Within r²SCAN+SOC, Si-site Ge (Ge_{Si}) in CaRh₂Si₂ (No. 139) (site fraction 1/10) is found to have a substitutional energy of 0.43 eV.
Te-site I (I_{Te}) in VSiTe (No. 129) (site fraction 1/8) was studied in DFT (LDA) (remark: doubtful: it includes the strain energy of another functional's geometry), where its substitutional energy equals -0.10 eV.
Mo-site Fe (Fe_{Mo}) (next to 6 Mo, 4 Nb and 4 Ti) in Ti₂NbMo₃ (No. 5) (site fraction 1/12) was studied in BEEF-vdW (remark: doubtful: it includes the strain energy of another functional's geometry), where its substitutional energy equals 0.30 eV.
Al-site Ge (Ge_{Al}) in cubic TiAl₃ (site fraction 1/24) was studied in MS-PBEl (remark: doubtful: it includes the strain energy of another functional's geometry), where its substitutional energy equals 0.38 eV.
Within AM05, Ga-site Cd (Cd_{Ga}) (site 1 of 2) in BaGa₄O₇ (No. 31) (site fraction 1/16) (remark: doubtful: it includes the strain energy of another functional's geometry) is found to have a substitutional energy of 4.50 eV.
Within r²SCAN+D3(BJ), P-site S (S_{P}) in Rb₂K₂HgP₂ (No. 166) (site fraction 1/8) is found to have a substitutional energy of -0.81 eV.
Within DFT-r2SCAN, Co substituting for Ga in AgZn2GaSe4 (Pm) (1 in 4) is found to have a substitutional energy of 1.09 eV.
Within DFT-HSE06, Si-site Sn (Sn_{Si}) in HfPtSi (No. 62) (site fraction 1/8) (remark: doubtful: it includes the strain energy of another functional's geometry) is found to have a substitutional energy of 1.77 eV.
Within DFT-HSE06, Ge-site Nb (Nb_{Ge}) in A15 Mo₃Ge (site fraction 1/8) is found to have a substitutional energy of 1.39 eV.
Within PET-MAD-S 1.6 (machine-learned potential), Pd substituting for Au (site 1 of 2) in AuAg2 (P-62m) (1 in 9) is found to have a substitutional energy of -0.16 eV.
Within r²SCAN+D3(BJ), Au-site In (In_{Au}) in Au₄Ag (No. 12) (site fraction 1/24) is found to have a substitutional energy of -0.45 eV.
Within r²SCAN+rVV10, Cu-site Ca (Ca_{Cu}) in CuSiO₃ (No. 51) (site fraction 1/8) (remark: not the ground state) is found to have a substitutional energy of -4.87 eV.
Within rVV10, Bi-site In (In_{Bi}) (6-fold site) in laitakarite (Bi₄Se₃) (site fraction 1/16) is found to have a substitutional energy of -0.05 eV.
Within DFT-HSE06, Ta substituting for Nb in monoclinic AlNbO4 (C2/m) (1 in 6) (remark: doubtful: it includes the strain energy of another functional's geometry) is found to have a substitutional energy of -0.46 eV.
B substituting for Al in chalcopyrite AgAlS2 (I-42d) (1 in 10) was studied in DFT-PBEsol, where its substitutional energy equals 2.06 eV.
Within PET-OMat-S (machine-learned potential), Y-site Dy (Dy_{Y}) in Y₂PTe (No. 194) (site fraction 1/16) is found to have a substitutional energy of 0.05 eV.
Ge-site Pt (Pt_{Ge}) in Ti₅Ge₃ (No. 193) (site fraction 1/12) was studied in DFT-PBEsol, where its substitutional energy equals 0.43 eV.
Within r²SCAN+SOC, Ga-site Ta (Ta_{Ga}) in chalcopyrite AgGaS₂ (No. 122) (site fraction 1/10) is found to have a substitutional energy of 1.52 eV.
Within PET-OMat-S (machine-learned potential), Pt-site Ir (Ir_{Pt}) in Fe₂Pt (No. 227) (site fraction 1/8) is found to have a substitutional energy of 0.47 eV.
Mg-site Cu (Cu_{Mg}) in CaMgS₂O₈ (No. 164) (site fraction 1/6) was studied in DFT-r2SCAN, where its substitutional energy equals 6.24 eV.
Pd-site Ag (Ag_{Pd}) (next to 6 Au, 2 Cr and 4 Pd) in CrPd₃Au₂ (No. 10) (site fraction 1/12) was studied in DFT-r2SCAN, where its substitutional energy equals 0.11 eV.
Within r²SCAN+D3(BJ)-ATM, S-site Sb (Sb_{S}) (site 3 of 4) in Cd₆ZnS₄Se₃ (No. 160) (site fraction 1/12) (remark: doubtful: it includes the strain energy of another functional's geometry) is found to have a substitutional energy of 2.92 eV.
Within DFT-HSE06, Sc-site Ta (Ta_{Sc}) in ScAg₂Sb (No. 123) (site fraction 1/8) (remark: doubtful) is found to have a substitutional energy of 2.84 eV.
Within r²SCAN+rVV10, Ga-site Sn (Sn_{Ga}) (4-fold site) in Ga₄VO₈ (No. 12) (site fraction 1/8) is found to have a substitutional energy of 2.42 eV.
Within DFT-r2SCAN, P-site As (As_{P}) (next to 3 Mn and 6 Rh) in MnRhP (No. 189) (site fraction 1/9) is found to have a substitutional energy of 0.78 eV.
Within DFT (LDA), P substituting for Te (site 1 of 2) in Y8GeAs3Te4 (R-3m) (1 in 8) (remark: doubtful: it includes the strain energy of another functional's geometry) is found to have a substitutional energy of -0.04 eV.
Si-site Mg (Mg_{Si}) in YSi₂ (No. 191) (site fraction 1/16) was studied in PET-OMat-S (machine-learned potential), where its substitutional energy equals 0.24 eV.
Se-site P (P_{Se}) in Zr₅Sb₃Se (No. 193) (site fraction 1/4) was studied in DFT-r2SCAN, where its substitutional energy equals -0.49 eV.
Ag-site Te (Te_{Ag}) in Ag₂HgSnSe₄ (No. 31) (site fraction 1/8) was studied in DFT-PBEsol, where its substitutional energy equals 1.34 eV.
Within DFT-r2SCAN, Sn substituting for Ti in TiS (P63/mmc) (1 in 18) is found to have a substitutional energy of 5.00 eV.
S-site O (O_{S}) (site 3 of 3) in Cu₂ZnSnS₄ (No. 31) (site fraction 1/16) was studied in DFT-PBEsol (remark: doubtful: this method may have relaxed the cell to another structure than the given one), where its substitutional energy equals -0.50 eV.
Nb-site Gd (Gd_{Nb}) (site 2 of 2) in BiNbO₄ (No. 2) (site fraction 1/4) was studied in SevenNet-0 (machine-learned potential), where its substitutional energy equals 1.09 eV.